First-principles data

## zircon (ZrSiO4), yttrium atom occupying a zirconium lattice site (Y_Zr), charge -1, atom: Zr with 8 O at 2.10 to 2.34 Å, 3.6 Å from the defect
HSE06 ΔSCF on r2SCAN geometries results
remark: such values missed their lab check, which had only other elements
core-level Zr 3d binding-energy shift (relative to the perfect crystal): -0.31 eV

## non-crystalline ZrO2 layer over a non-crystalline Al2O3 underlayer, Zr atom (bonded to 6 O at 2.10 to 2.22 Å; 2.2 Å from the defect's centre; 2.6 Å into the amorphous ZrO2 from the interface) at an O vacancy (charge 0; 1.9 Å into the amorphous ZrO2 from the interface) in a stack
HSE06 ΔSCF results
remark: atoms' shifts narrowly missed their lab check; one small model of the interface
core-level Zr 3d binding-energy shift (relative to the mean line inside the amorphous ZrO2 without the defect): -0.99 eV